First-principles data

## Heusler Co<sub>2</sub>GaMn, dilute Sn impurity
r²SCAN results
remark: it replaces Ga
dissolution energy at saturation: 0.26 eV
ΔV on adding the solute: 7.4 Å³ per solute atom

## NaCl·H2O (space group Pmma)
r2SCAN+rVV10 results
E_above_hull: 14 meV/atom
atomization energy per atom: 3.48 eV atom⁻¹
D<sub>calc</sub>: 1.85 g cm⁻³

## SrCo2Ge2 (space group I4/mmm), (001) surface, ending in half a plane of Sr over Ge
r²SCAN results
Co magnetic moment (topmost sites, within atomic spheres): 1.32 μB

## Ag<sub>2</sub>CdGeTe<sub>4</sub> (space group I-4), (112)-oriented surface, Te-terminated, with Ag<sub>2</sub>CdGe beneath, from the bulk band edges
r2SCAN+rVV10 results
electron affinity (EA): 5.49 eV

## MnFe4B2P (space group I4/mcm), (001) surface, ending in half a plane of P over 2 Fe
r²SCAN results
surface formation energy: 1.96 J/m^2

## (Fe<sub>x</sub>Ga<sub>1−x</sub>)<sub>2</sub>O<sub>3</sub> (x = 0.125) (space group R-3c), chemically disordered alloy
r2SCAN+U results
E<sub>form</sub>: -2.09 eV atom⁻¹

## Ti<sub>3</sub>Te<sub>3</sub>Se (space group C2/m), chemically disordered alloy
r2SCAN+rVV10 results
average Ti–Te nearest-neighbor distance: 2.82 Å
average Ti–Se nearest-neighbor distance: 2.66 Å

## H<sub>6</sub>NaRuY (space group F-43m), Y<sub>Na</sub> center, optimal growth conditions for forming the defect
r2SCAN with HSE06 band edges results
remark: further charges may be stable
defect formation energy of the +2 charge state for E<sub>F</sub> at the valence band edge: -5.86 eV
defect formation energy of the 0 charge state for E<sub>F</sub> at the valence band edge: 1.50 eV

## Si7C (space group P-43m), (110) surface, ending in half a plane of Si over Si
r²SCAN results
work function: 4.84 eV

## Al<sub>3</sub>CuP<sub>2</sub>Se<sub>2</sub> (space group P-4m2), v<sub>P</sub> center, optimal growth conditions for forming the defect
r2SCAN with HSE06 band edges results
remark: further charges may be stable
formation energy with the Fermi level at midgap: 4.14 eV

## In<sub>6</sub>Se<sub>7</sub> (space group P2<sub>1</sub>/m), F<sub>Se</sub> center, Wyckoff position 2e at (0.16, 0.25, 0.49)
HSE results
(0/+1) level relative to the valence band maximum: 0.31 eV
(0/+1) level's depth below the conduction band minimum: 0.00 eV

## ordered GaSb<sub>0.75</sub>As<sub>0.25</sub> (space group I-42m), v<sub>Ga</sub> center, optimal growth conditions for forming the defect
r2SCAN+rVV10 with HSE06 band edges results
remark: further charges may be stable
formation energy with the Fermi level at midgap: 1.81 eV

## Ba<sub>2</sub>MoO<sub>6</sub>Sr (space group C2/m), (31-1)-oriented surface, O-terminated, with O and O beneath, from the bulk band edges
HSE results
IP: 6.42 eV

## MgTe (space group F-43m), Cu on Mg's site, in the growth that favours it most
r2SCAN+rVV10 with HSE06 band edges results
defect formation energy of the +1 charge state for E<sub>F</sub> at the valence band edge: 0.80 eV
defect formation energy of the 0 charge state for E<sub>F</sub> at the valence band edge: 1.01 eV
defect formation energy of the -1 charge state for E<sub>F</sub> at the valence band edge: 2.09 eV

## hexagonal lanthanum oxide, migration of the F<sub>O</sub>–v<sub>O</sub> pair, q=+3
RPA+ on HSE06's orbitals results
remark: The guest and the vacancy have formal charges of one sign, so they may repel, and be kept together only by the definition; this method missed its lab check
E<sub>m</sub> in the (0 0 1) plane: 0.71 eV

## 3R-tungsten diselenide, F<sub>Se</sub> center, Wyck. 3a, frac. coords. 0 0 0.25
DD-RSH-CAM results
(0/+1) level relative to the valence band maximum: 0.82 eV
(0/+1) level's depth below the conduction band minimum: 0.72 eV
(-1/0) level relative to the valence band maximum: 1.48 eV
(-1/0) level's depth below the conduction band minimum: 0.07 eV

## Y2Cr2Si2C (space group C2/m), (001) surface, ending in Si over Y
r²SCAN results
direction-averaged surface stress (tensile positive): 1.7 N/m

## Sr3MgGe2 (space group Ibam), (121) surface, ending in Sr over Sr and SrMg, from the bulk band edges
HSE results
IP: 2.46 eV

## Y4CuTe2Se (space group P2/m), (111) surface, ending in Y over Y and CuTe2Se
r2SCAN+rVV10 results
work function: 3.23 eV

## cubic calcium fluoride, La<sub>Ca</sub> center
PBE0 results
(0/+1) level relative to the valence band maximum: 9.01 eV

## Na<sub>2</sub>O<sub>2</sub>Pd (space group Immm), H<sub>i</sub> center, optimal growth conditions for forming the defect
r2SCAN with HSE06 band edges results
defect formation energy of the +1 charge state for E<sub>F</sub> at the valence band edge: 0.58 eV
defect formation energy of the 0 charge state for E<sub>F</sub> at the valence band edge: 2.25 eV
defect formation energy of the -1 charge state for E<sub>F</sub> at the valence band edge: 4.28 eV

## (V<sub>x</sub>Cr<sub>1−x</sub>)<sub>2</sub>O<sub>3</sub> (x = 0.75) (space group C2/c), chemically disordered alloy
r2SCAN+U results
average V–O nearest-neighbor distance: 2.02 Å
average Cr–O nearest-neighbor distance: 2.00 Å

## cubic yttrium oxide, (O<sub>i</sub> + Si<sub>Y</sub>) complex
PBE0 results
remark: the host may rearrange around Si_Y–O_i(+3)
(+1/+3) level relative to the valence band maximum: 1.20 eV

## bixbyite indium oxide (space group Ia-3), (v<sub>In</sub> + Mo<sub>In</sub>) complex
HSE results
remark: the host may rearrange around Mo_In–v_In(+3)
metastable (+2/+3) level relative to the valence band maximum: 1.41 eV
metastable (+2/+3) level's depth below the conduction band minimum: 1.19 eV